Computed values

compound & case & theory & remark & result \\
\hline
x = 1.5 composition of a-SiOₓ modeled by Si44O66 & reaction Si-Si + HCl → Si-Cl + H-Si of one molecule with one Si-Si bond, at one 2.3 Å bond picked for a low transition state, with the attacked Si bonded to 2 O and 2 Si, and the leaving Si to 3 O and 1 Si at angles of 107°, 108° and 116° to the bond, in the product & r2SCAN+rVV10 & the glass is a bond-switching model & distance from the attacked Si to the leaving Si 3.47 Å; distance from the attacked Si to the molecule's Cl 2.08 Å; distance from the molecule's Cl to the transferred H 2.63 Å; distance from the leaving Si to the transferred H 1.45 Å \\
x = 1.75 composition of a-SiOₓ modeled by Si40O70 & reaction Si-Si + HBr → Si-Br + H-Si of one molecule with one Si-Si bond, at one 2.37 Å bond picked for a low transition state, with the attacked Si bonded to 3 O and 1 Si, and the leaving Si to 3 O and 1 Si at angles of 107°, 110° and 112° to the bond, with the molecule beside it, before it reacts & r2SCAN+rVV10 & the glass is a bond-switching model & distance from the attacked Si to the leaving Si 2.37 Å; distance from the attacked Si to the molecule's Br 3.57 Å; distance from the molecule's Br to the transferred H 1.45 Å; distance from the leaving Si to the transferred H 5.12 Å \\